DFT results

compound, symmetry, functional, remark, result, experimental value
C10H9N3OS, P-1, r2SCAN+rVV10, -, ∂E_g/∂p -19.2 meV/GPa; calculated band-gap deformation potential dE_g/d ln V 0.20 eV; calculated derivative of the smallest direct gap with respect to ln V 0.06 eV; inverse volume compressibility 10.4 GPa, -
Ba2MgRhO6, Fm-3m, r²SCAN, -, ∂E_g/∂p 4.8 meV/GPa; calculated band-gap deformation potential dE_g/d ln V -0.62 eV; calculated derivative of the smallest direct gap with respect to ln V -0.62 eV; logarithmic volume derivative of the magnetic moment 0.22; inverse volume compressibility 130 GPa, -
lead disulfide (PbS2), I4/mcm, r²SCAN, -, ∂E_g/∂p -58.3 meV/GPa; calculated band-gap deformation potential dE_g/d ln V 3.35 eV; calculated derivative of the smallest direct gap with respect to ln V 0.16 eV; inverse volume compressibility 57.4 GPa, -
Ti3O5F, P-1, r2SCAN+U, -, ∂E_g/∂p -18.8 meV/GPa; calculated band-gap deformation potential dE_g/d ln V 3.21 eV; calculated derivative of the smallest direct gap with respect to ln V 3.47 eV; logarithmic volume derivative of the magnetic moment 0.04; inverse volume compressibility 171 GPa, -
Sr3In2F12, P4/mbm, r²SCAN, -, ∂E_g/∂p 58.6 meV/GPa; calculated band-gap deformation potential dE_g/d ln V -4.30 eV; calculated derivative of the smallest direct gap with respect to ln V -4.52 eV; inverse volume compressibility 73.4 GPa, -
TlNdS2, R-3m, r2SCAN+rVV10, 4f levels left out, ∂E_g/∂p -107 meV/GPa; calculated band-gap deformation potential dE_g/d ln V 5.22 eV; calculated derivative of the smallest direct gap with respect to ln V 4.79 eV; inverse volume compressibility 48.8 GPa, -
palladium(IV) oxide (PdO2), Cmce, r2SCAN+rVV10, -, ∂E_g/∂p -19.3 meV/GPa; calculated band-gap deformation potential dE_g/d ln V 0.93 eV; calculated derivative of the smallest direct gap with respect to ln V 2.14 eV; inverse volume compressibility 48.2 GPa, -
tellurium(IV) oxide (TeO2), Ima2, r²SCAN, -, ∂E_g/∂p -54.4 meV/GPa; calculated band-gap deformation potential dE_g/d ln V 1.57 eV; calculated derivative of the smallest direct gap with respect to ln V 1.49 eV; inverse volume compressibility 28.9 GPa, "TeO2 (tetragonal, P41212): bulk modulus 46.75 GPa (298 K, isothermal, Hill average from single-crystal constants, ultrasonic pulse)"
yttrium sesquisulfide (Y2S3), Ia-3, r2SCAN+rVV10, -, ∂E_g/∂p -30.7 meV/GPa; calculated band-gap deformation potential dE_g/d ln V 2.15 eV; calculated derivative of the smallest direct gap with respect to ln V 2.15 eV; inverse volume compressibility 69.9 GPa, -
Y2OI3, C2/m, r2SCAN+rVV10, -, ∂E_g/∂p -56.4 meV/GPa; calculated band-gap deformation potential dE_g/d ln V 0.91 eV; calculated derivative of the smallest direct gap with respect to ln V 0.67 eV; inverse volume compressibility 16.2 GPa, -
nitronium nitrate (N2O5), P63/mmc, r2SCAN+rVV10, -, ∂E_g/∂p 97.8 meV/GPa; calculated band-gap deformation potential dE_g/d ln V -2.49 eV; calculated derivative of the smallest direct gap with respect to ln V -2.76 eV; inverse volume compressibility 25.4 GPa, -
C24H26Cl2CoN4O16, P-1, r2SCAN+rVV10, -, ∂E_g/∂p -60.3 meV/GPa; calculated band-gap deformation potential dE_g/d ln V 0.89 eV; calculated derivative of the smallest direct gap with respect to ln V 0.73 eV; inverse volume compressibility 14.7 GPa, -
Ag3Hg2In3Te8, P-4, r2SCAN+rVV10, -, ∂E_g/∂p 53.2 meV/GPa; calculated band-gap deformation potential dE_g/d ln V -2.36 eV; calculated derivative of the smallest direct gap with respect to ln V -2.36 eV; inverse volume compressibility 44.3 GPa, -
Ba2AlH7, C2/c, r²SCAN, -, ∂E_g/∂p 10.7 meV/GPa; calculated band-gap deformation potential dE_g/d ln V -0.37 eV; calculated derivative of the smallest direct gap with respect to ln V -0.28 eV; inverse volume compressibility 34.3 GPa, -
Sr3MoO6, C2/m, r²SCAN, -, ∂E_g/∂p 10.7 meV/GPa; calculated band-gap deformation potential dE_g/d ln V -1.19 eV; calculated derivative of the smallest direct gap with respect to ln V -2.35 eV; inverse volume compressibility 111 GPa, -
C18H30Ag6N4O18S2, P-1, r2SCAN+rVV10, -, ∂E_g/∂p -174 meV/GPa; calculated band-gap deformation potential dE_g/d ln V 3.92 eV; calculated derivative of the smallest direct gap with respect to ln V 3.55 eV; inverse volume compressibility 22.5 GPa, -
Sr2Zn2O2SeS, P3m1, r²SCAN, -, ∂E_g/∂p 58.8 meV/GPa; calculated band-gap deformation potential dE_g/d ln V -3.84 eV; calculated derivative of the smallest direct gap with respect to ln V -3.84 eV; inverse volume compressibility 65.3 GPa, -
Ca2AlF7, Pnma, r²SCAN, -, ∂E_g/∂p 62.9 meV/GPa; calculated band-gap deformation potential dE_g/d ln V -4.91 eV; calculated derivative of the smallest direct gap with respect to ln V -4.91 eV; inverse volume compressibility 78.0 GPa, -
LaPdIrO6, P-31c, r²SCAN, -, ∂E_g/∂p 0.0 meV/GPa; calculated band-gap deformation potential dE_g/d ln V -0.01 eV; calculated derivative of the smallest direct gap with respect to ln V -0.99 eV; logarithmic volume derivative of the magnetic moment 0.27; inverse volume compressibility 142 GPa, -
Ca2LaSbO6, R-3, r²SCAN, -, ∂E_g/∂p 60.3 meV/GPa; calculated band-gap deformation potential dE_g/d ln V -7.63 eV; calculated derivative of the smallest direct gap with respect to ln V -8.52 eV; inverse volume compressibility 127 GPa, -
C6H4Ag2N4, P2_1/c, r2SCAN+rVV10, -, ∂E_g/∂p -76.3 meV/GPa; calculated band-gap deformation potential dE_g/d ln V 1.50 eV; calculated derivative of the smallest direct gap with respect to ln V 1.43 eV; inverse volume compressibility 19.7 GPa, -
TlCuTc2O8, C2/m, r²SCAN, -, ∂E_g/∂p -53.8 meV/GPa; calculated band-gap deformation potential dE_g/d ln V 0.99 eV; calculated derivative of the smallest direct gap with respect to ln V 0.99 eV; inverse volume compressibility 18.5 GPa, -
NbS3, P21/c, r2SCAN+rVV10, -, ∂E_g/∂p -55.8 meV/GPa; calculated band-gap deformation potential dE_g/d ln V 2.20 eV; calculated derivative of the smallest direct gap with respect to ln V 1.78 eV; inverse volume compressibility 39.4 GPa, -
B8O, Pm, r²SCAN, -, ∂E_g/∂p 4.7 meV/GPa; calculated band-gap deformation potential dE_g/d ln V -1.02 eV; inverse volume compressibility 216 GPa, -
TmCrO4, I4_122, r2SCAN+U, 4f levels left out; 4f moments left out, ∂E_g/∂p 1.4 meV/GPa; calculated band-gap deformation potential dE_g/d ln V -0.20 eV; calculated derivative of the smallest direct gap with respect to ln V 0.15 eV; logarithmic volume derivative of the magnetic moment 0.40; inverse volume compressibility 148 GPa, -
scandium triiodide (ScI3), R-3, r2SCAN+rVV10, -, ∂E_g/∂p -220 meV/GPa; calculated band-gap deformation potential dE_g/d ln V 3.10 eV; calculated derivative of the smallest direct gap with respect to ln V 1.05 eV; inverse volume compressibility 14.1 GPa, -
vlasovite (Na2ZrSi4O11), C2/c, r²SCAN, -, ∂E_g/∂p 41.0 meV/GPa; calculated band-gap deformation potential dE_g/d ln V -3.78 eV; calculated derivative of the smallest direct gap with respect to ln V -3.68 eV; inverse volume compressibility 92.0 GPa, -
ScGa3N4, Cm, r²SCAN, -, ∂E_g/∂p 35.2 meV/GPa; calculated band-gap deformation potential dE_g/d ln V -6.25 eV; calculated derivative of the smallest direct gap with respect to ln V -6.84 eV; inverse volume compressibility 178 GPa, -
Ba2PtF6, Cmce, r²SCAN, -, ∂E_g/∂p 17.9 meV/GPa; calculated band-gap deformation potential dE_g/d ln V -1.09 eV; calculated derivative of the smallest direct gap with respect to ln V -1.09 eV; inverse volume compressibility 61.0 GPa, -
Cs2RbBiF6, Fm-3m, r²SCAN, -, ∂E_g/∂p -1.2 meV/GPa; calculated band-gap deformation potential dE_g/d ln V 0.04 eV; calculated derivative of the smallest direct gap with respect to ln V -0.75 eV; inverse volume compressibility 30.5 GPa, -
TiFeCoGa, F-43m, r²SCAN, -, ∂E_g/∂p -0.2 meV/GPa; calculated band-gap deformation potential dE_g/d ln V 0.05 eV; calculated derivative of the smallest direct gap with respect to ln V 0.03 eV; inverse volume compressibility 213 GPa, -
double perovskite Ca2LaRuO6, -, r²SCAN, -, ∂E_g/∂p -7.9 meV/GPa; calculated band-gap deformation potential dE_g/d ln V 1.05 eV; calculated derivative of the smallest direct gap with respect to ln V 1.05 eV; logarithmic volume derivative of the magnetic moment 0.09; inverse volume compressibility 132 GPa, -